compound, case, theory, remark, "lg θeq for molecular adsorption at 250 °C, with no reactions considered"
amorphous HfO2 with 6.7 OH/nm², "dicarbonyl(cyclopentadienyl)cobalt adsorbed, at a gas pressure of 10 Pa, in a 1.19 nm² simulation cell", transition-state theory on r2SCAN+rVV10, not checked against measurements; one patch of a glass that a learned potential made, -5.0
bare (100) face of TiN, "diethylzinc adsorbed on a full inhibitor layer of butanethiol (bound by BuSH → C4H9S* + ½ H2; 5.6 per nm²), at a gas pressure of 10 Pa, in a 1.78 nm² simulation cell", transition-state theory on r2SCAN+rVV10, not checked against measurements; its electronic state is in doubt; the reference layer relaxed to a lower form; with estimated vibrations, -9.7